Calculated properties

r²SCAN gives TiCoRuGe in F-43m, #216 an average QTAIM atomic volume of Ti of 9.0 Å3, an average QTAIM atomic volume of Co of 12.2 Å3, an average QTAIM atomic volume of Ru of 17.3 Å3 and an average QTAIM atomic volume of Ge of 14.0 Å3.
r²SCAN predicts that La2Cu5Ge3 in Ibam, #72 has an average QTAIM atomic volume of La of 21.3 Å3, an average QTAIM atomic volume of Cu of 15.2 Å3 and an average QTAIM atomic volume of Ge of 19.9 Å3.
r²SCAN predicts that AgAuIn2 in Amm2, #38 has an average QTAIM atomic volume of Ag of 20.3 Å3, an average QTAIM atomic volume of Au of 23.8 Å3 and an average QTAIM atomic volume of In of 20.1 Å3.
r2SCAN+rVV10 predicts that K2BaInAs2 in Pmc2_1, #26 has an average QTAIM atomic volume of K of 23.8 Å3, an average QTAIM atomic volume of Ba of 29.0 Å3, an average QTAIM atomic volume of In of 29.9 Å3 and an average QTAIM atomic volume of As of 42.8 Å3.
r²SCAN gives Mg4ZnSn in R-3m, #166 an average QTAIM atomic volume of Mg of 9.1 Å3, an average QTAIM atomic volume of Zn of 50.2 Å3 and an average QTAIM atomic volume of Sn of 57.6 Å3.
r2SCAN+rVV10 predicts that Ba3Au2Zn2Sb4 in P-3m1 has an average QTAIM atomic volume of Ba of 27.8 Å3, an average QTAIM atomic volume of Au of 29.6 Å3, an average QTAIM atomic volume of Zn of 19.7 Å3 and an average QTAIM atomic volume of Sb of 36.9 Å3.
r2SCAN+rVV10 gives AgC4O2Br2 in P2_1/c, #14 an average QTAIM atomic volume of Ag of 20.3 Å3, an average QTAIM atomic volume of C of 8.4 Å3, an average QTAIM atomic volume of O of 15.0 Å3 and an average QTAIM atomic volume of Br of 31.3 Å3.
r2SCAN+U predicts that NASICON-type Na3Fe2(PO4)3 in C2/c, #15 has an average QTAIM atomic volume of Na of 8.4 Å3, an average QTAIM atomic volume of Fe of 7.6 Å3, an average QTAIM atomic volume of P of 2.8 Å3 and an average QTAIM atomic volume of O of 15.5 Å3.